1. amorphous Si3N4 with 4.3 NH2 and 4.3 NH per nm², reaction [C5H9O2]* + HfCp(NMe2)3 → NMe2* + [C5H9O2]Hf(C5H5)(NMe2)2 (HfCp(NMe2)3 = (cyclopentadienyl)tris(dimethylamido)hafnium) at a full inhibitor layer of pivalic acid (bound by tBuCOOH + NH2* → C5H9O2* + NH3; 3.4 per nm²), 1.16 nm² cell, gas at 10 Pa: transition-state theory on r2SCAN+rVV10 (remark: not checked against measurements; from a constrained structure, not a true saddle; its edge-sharing tetrahedra may be unusually reactive; one patch of a glass that a learned potential made; other bonds change too; the slab has a lower form; with estimated vibrations) Arrhenius activation energy of the reaction from the adsorbed state (250 °C) 6.49 eV, log10 of the prefactor of the reaction from the adsorbed state in s⁻¹ (250 °C) 11.0, log10 of the rate constant of the reaction from the adsorbed state in s⁻¹ (250 °C) -51.5, log10 of the reaction probability per collision (250 °C) -64.5
2. Ge (germanium), monovacancy, spin-polarized, total moment 1 μB at charge state -1 and 2 μB at charge state -2, not the lowest-energy structure but a metastable one at charge state -1: DD-r2SCAN (remark: the spin is unsure; depends on the cell's size; the carrier changes its orbital on the way; such barriers missed their lab check, and real ones can be far lower) Marcus capture barrier (electron capture at charge -1) 0.81 eV, Marcus capture barrier (hole capture at charge -2) 0.68 eV
3. α-quartz silicon dioxide, boron replacing oxygen: HSE (remark: this charge state isn't settled) distance from the B atom to its nearest neighbour, Si (charge -1) 1.86 Å, displacement of the B atom from the lattice site (charge -1) 0.39 Å, distance from the B atom to its nearest neighbour, Si (charge -2) 1.88 Å, displacement of the B atom from the lattice site (charge -2) 0.51 Å
4. Al substituting for Si in a stack of amorphous SiO₂ sandwiched between W(110) electrodes, with 1.8 nm⁻² of excess O, in amorphous SiO₂, 3.0 Å from the outermost electrode layer at interface 1, site with 4 O nearest neighbours, areal density 8.8×10¹³ cm⁻²: LAK (remark: one site in one model; includes another atom's leaving its site) number of Bader electrons that the electrode gains from the defect -0.56, Bader charge of the Al atom 2.60 e
5. gas-phase dissociative electron attachment e⁻ + guan → (CH3)2NCNCH(CH3)2 + NiPr⁻, parent molecule: the neutral radical of the N,N'-diisopropyl-2-dimethylamidoguanidinato ligand: PBE0-D3(BJ)//ωB97X-D3(BJ) (remark: not checked against measurements) thermochemical threshold energy at 0 K 3.00 eV
6. SiCl₂I* → SiClI* + Cl* on Si-terminated TiSi(210) (b < c < a): rev-vdW-DF2 (remark: this method missed its lab check) activation barrier from the adsorbed reactant 0.15 eV
7. isolated Al⁰–Ru⁰ atom pair, ΔE = E_pair − ΣE_atom, lowest electronic state identified: scalar-relativistic CCSD(T) (remark: not checked against measurements) interaction energy (1.2 Å apart) 37.01 eV, interaction energy (1.3 Å apart) 22.94 eV, interaction energy (1.4 Å apart) 13.62 eV, interaction energy (1.5 Å apart) 7.540 eV, interaction energy (1.6 Å apart) 3.626 eV, interaction energy (2 Å apart) -1.906 eV
8. H/Si(100), coverage 3.4 H nm⁻², adsorbed on the clean p(2×2) buckled-dimer reconstruction, removal of one surface atom as SiH2(g), 1.18 nm² supercell: HSE06//r2SCAN+rVV10 (remark: not checked against measurements; an upper bound) removal energy (at the easiest site found, with any ligands taken from the surface) 6.48 eV
9. wurtzite GaN with Yb on 4.17% of the cation sites, stress-free, one quasi-random Ga46Yb2N48 cell: GGA-PBEsol (remark: the same calculation in r2SCAN+rVV10 missed its lab check) optical permittivity perpendicular to c 5.93, optical permittivity along c 6.11
10. cubic yttria, aluminum replacing yttrium complexed with silicon replacing yttrium, charge -1, C1 symmetry, local vibrational mode: the 3rd highest of 5 found about its light atoms, mainly a stretch of O-Al: RPBE at r2SCAN's lattice (remark: its lab check passed, but had no case like this; the structure may be metastable in r2SCAN) harmonic wavenumber 651 cm-1
11. bare Ru(0001), reaction [C2H2N3]H* + Ru(EtCp)2 → [C2H2N3]Ru(EtCp)* + EtCpH (Ru(EtCp)2 = bis(ethylcyclopentadienyl)ruthenium) at a full inhibitor layer of 1,2,4-triazole (bound by triazole → C2H3N3*; 3.8 per nm²), 1.57 nm² cell, gas at 10 Pa: transition-state theory on rev-vdW-DF2//r2SCAN+rVV10 (remark: not checked against measurements; with estimated vibrations) log10 of the rate constant of the reaction from the adsorbed state in s⁻¹ (250 °C) -8.3
12. wurtzite ZnO co-doped with Na (4.17% of cation sites) and In (4.17% of cation sites), zero stress, one Zn₄₄Na₂In₂O₄₈ special quasirandom structure (SQS), single-domain: GGA-PBEsol (remark: the same calculation in r2SCAN+rVV10 missed its lab check) piezoelectric constant d33 14.1 pm/V, piezoelectric constant d31 -6.8 pm/V, piezoelectric constant d15 -14.2 pm/V, piezoelectric constant d33,f of a clamped film (along c) 6.80 pm/V
13. CoAl (cobalt aluminide) in Pm3̄m, #221, stretched along [111], otherwise unconstrained: r²SCAN (remark: run without spin, though a magnetic state lies lower at the highest stress) true tensile stress (at 1% tensile strain) 3.71 GPa, true tensile stress (at 2.5% tensile strain) 8.68 GPa, true tensile stress (at 5% tensile strain) 15.6 GPa, true tensile stress (at 7.5% tensile strain) 21.0 GPa, true tensile stress (at 10% tensile strain) 25.1 GPa, true tensile stress (at 12.5% tensile strain) 28.1 GPa
14. a-InGaZnO (In:Ga:Zn = 1:3:2), O atom (bonded to 2 In and 1 Ga; 2.79 Å from the defect) at an O vacancy holding two H (charge +2; as one H on metal and a hydroxyl; the missing O was bonded to 1 In, 1 Ga and 2 Zn; nearest metals Ga at 1.7 Å, Zn at 2.1 Å, Zn at 2.3 Å, In at 2.8 Å and Ga at 3.5 Å): r²SCAN (remark: not checked against measurements; a learned potential made the glass; without the cell's charged background, about 0.2 eV higher per unit of positive charge; with the core hole its sign may differ) initial-state O 1s binding-energy shift (relative to its element's mean in the defect-free film) 0.21 eV, initial-state O 1s binding-energy shift (relative to the same atom without the defect) 0.15 eV
15. Si dangling bond (backed by one Ge, one O and one Si) with added OH near the interface of HfO2/SiO2 on Si0.5Ge0.5(001) strained to Si, 0.6 Å into the Si₀.₅Ge₀.₅ from interface 1, its upper (001) face against SiO₂: r²SCAN (remark: one site in one model; the site was built around H, so may be tight; a lower structure may be missing; not checked against measurements) binding energy (positive if bound) relative to a free OH radical (charge 0 before and after) 4.97 eV, binding energy (positive if bound) relative to a free OH radical (Fermi level at the VBM of Si0.5Ge0.5) 4.97 eV, binding energy (positive if bound) relative to a free OH radical (Fermi level at mid-gap of Si0.5Ge0.5) 4.97 eV, binding energy (positive if bound) relative to a free OH radical (Fermi level at the CBM of Si0.5Ge0.5) 4.97 eV
16. regular carbon-carbon bond close to the polar-face 4H-SiC/SiO₂ interface in model 4, 1.1 Å into the 4H-SiC from interface 1, the Si face, (0001), of 4H-SiC against SiO2, at a site bonded to 1 C + 3 Si: r²SCAN (remark: one site in one model; the defect moves or rebonds away from this site; the same calculation in HSE06 missed its lab check) effective correlation energy U (charge +1) -1.96 eV, effective correlation energy U (charge 0) 5.04 eV
17. native copper oxide modeled as Cu₂O(100) with 5.6 bridging OH nm⁻², reaction O-H* + WCl5 → O-WCl4* + HCl, surface cell area 1.43 nm²: optB88-vdW//r2SCAN+rVV10 (remark: r2SCAN+rVV10 missed its lab check on barriers; a lower, reacted state exists; an electron probably moves on adsorption; includes a rearrangement of the surface) activation barrier (from the adsorbed state) 0.40 eV
18. tin impurity at the CSL Σ5 (210)[001] symmetric tilt boundary in fcc rhodium, area per solute atom of 0.81 nm²: GGA-PBEsol (remark: only its sign in r2SCAN was checked against measurements) Rice-Wang change in the work of separation per solute atom (negative if embrittling) (solute at its most stable site on either fracture surface) -1.35 eV
19. a-InGaZnO₄ obtained at a quenching rate of 270 K ps⁻¹, Ga atom (neighbours O at 1.83, 1.84 and 1.89 Å; H at 1.65 Å; nearest metal Ga at 3.06 Å; 1.65 Å from the defect) at an O vacancy holding two H (charge 0; as two H on metals; the missing O was bonded to 1 In, 1 Ga and 2 Zn; nearest metals Ga at 1.9 Å, Zn at 2.1 Å, Zn at 3.1 Å, In at 3.3 Å and In at 3.4 Å): LAK on r2SCAN geometries (remark: such values missed their lab check; a learned potential made the glass; includes a lasting rearrangement of the glass) quadrupole coupling C_Q of ⁷¹Ga 25.3 MHz, field-gradient asymmetry η 0.45
20. amorphous SiO2 with one OH group to six Si (modelled as Si36O75H6), one Ne atom, at one cell's bottleneck, in a ring of 13 Si and 13 O atoms, centred 1.86 Å from the nearest atom of the undisturbed glass, closest contact Ne to H 2.26 Å: r2SCAN+rVV10 (remark: not checked against measurements; the glass is a bond-switching model; the top is approximate, as no saddle converged) barrier to permeation (highest point of the easiest path through the glass, relative to the free gas) 0.29 eV, barrier to diffusion (highest point of the easiest path through the glass, relative to the lowest site) 0.46 eV, zero-point correction to the barrier to permeation 0.03 eV
21. the aqueous cleavage of the Ge-Si bond of GeH2(SiH3)-SiH3 (a cluster model of SiGe) by OH⁻, 3 further explicit waters, etchant at 1 mol/L, direct path with no adduct: ωB97M-V/SMD//B3LYP-D4 (remark: this method missed its lab check; the change with temperature is unreliable; ωB97M-V's barriers for Ge and SiGe are far above those from measured etch rates) Gibbs energy barrier at 80 °C (largest rise from the reactants or any minimum reached first) 130.6 kJ/mol, log10 of the Eyring rate per bond in s⁻¹ (80 °C, 1 mol/L of etchant) -6.4
22. D022 vanadium trialuminide, (110)-oriented D0_22 single crystal, current direction [11̄1], completely diffuse boundary scattering at the surfaces: r2SCAN + a Boltzmann size-effect model (remark: not checked against measurements; its bulk resistivity comes from a calculation that missed its lab check) square-wire resistivity at 295 K (5 nm wide) 196 μΩ cm, square-wire resistivity at 295 K (10 nm wide) 121 μΩ cm, square-wire resistivity at 295 K (20 nm wide) 79.7 μΩ cm
23. amorphous In-Zn oxide (In:Zn = 1:3), In atom (bonded to 5 O; 3.67 Å from the defect) at an O vacancy (charge +2; the missing O was bonded to 1 In and 3 Zn; nearest metals Zn at 2.0 Å, Zn at 2.3 Å, In at 2.6 Å, Zn at 2.7 Å and Zn at 3.3 Å): r²SCAN (remark: such values missed their lab check, which had only other elements; a learned potential made the glass) quadrupole coupling C_Q of ¹¹⁵In 217 MHz, field-gradient asymmetry η 0.60
24. an O vacancy with added 2 H near the interface of amorphous Al2O3 on bixbyite In2O3(001), 1.2 Å into the amorphous Al2O3 from interface 1: TASK (remark: one site in one model; the passivant doesn't stay bonded at the defect; includes a wider rearrangement of the stack; its depth differs with its charge; the same calculation in HSE06 missed its lab check) transition level above valence band of bixbyite In2O3 (+4/+2) 1.85 eV